Calculated properties

| Formula | Space group | Case | Functional | Remark | Result | lab value |
|---|---|---|---|---|---|---|
| F6LiPRb2 | Fm-3m | - | hybrid DFT (HSE06) | - | theoretical smallest direct gap 5.651 eV | - |
| AgBC4N3P | R3m | - | PBEsol+D3 | - | theoretical smallest direct gap 4.024 eV | - |
| Ge2SeTe | Pmn2_1 | under biaxial strain of +2.4% in the (010) plane | hybrid DFT (HSE06) | - | theoretical smallest direct gap 1.174 eV | - |
| AlInIr2Mg2Ti2 | P-4m2 | under biaxial strain of -1% in the (001) plane | GW (G0W0 from PBEsol) | - | theoretical smallest direct gap 1.286 eV; median energy of the optical transitions 2.913 eV | - |
| Al4CCl6O | R3m | - | r2SCAN+D3(BJ) | - | theoretical smallest direct gap 2.804 eV | - |
| C8H8O2Te2 | P-1 | under biaxial strain of +0.5% in the (001) plane | HSE06+D3 | - | theoretical smallest direct gap 1.285 eV | - |
| AlB2N3 | Cm | - | HSE06@PBE | - | theoretical smallest direct gap 4.333 eV | - |
| C20H8S2 | P21/c | - | r2SCAN+D3(BJ) | - | theoretical smallest direct gap 2.047 eV | - |
| C2H8ClNOSn | P-1 | - | HSE06+D3(BJ) | - | theoretical smallest direct gap 4.889 eV | - |
| CaLaAgS2Se | Cmcm | - | hybrid DFT (HSE06) | - | theoretical smallest direct gap 2.609 eV | - |
| O3P2 | Cmc2_1 | - | hybrid DFT (HSE06) | doubtful: it relaxed to a cell whose proportions differ from the given one's by over 8% | theoretical smallest direct gap 5.586 eV | - |
| Hg2RbScTe4 | I222 | - | GW (G0W0 from PBEsol) | - | theoretical smallest direct gap 2.631 eV | - |
| hexagonal La2O3 | P-3m1 | +3.6% shear strain between [11-20] and [1-100] | DFT (r2SCAN) | - | theoretical smallest direct gap 4.369 eV | La2O3 (C-form, Ia-3): optical gap = 5.6 eV (film, onset of strong absorption, UV absorption edge) |
| GeO4Si | Fdd2 | - | r2SCAN0 | - | theoretical smallest direct gap 7.575 eV | - |
| FeSi2 | Cmce | at 2 GPa | DFT (r2SCAN) | - | theoretical smallest direct gap 1.049 eV | FeSi2 (Cmce) at ambient pressure: smallest direct gap = 0.83 eV |
| stannite Cu2CdSnS4 | I-42m | +0.5% uniaxial strain along [100] | hybrid DFT (HSE06) | - | theoretical smallest direct gap 1.227 eV; energy relative to the unstrained cell 0.071 meV/atom; uniaxial stress, positive in tension 0.212 GPa | unstrained Cu2CdSnS4 (tetragonal, I-42m): band gap = 1.39 eV |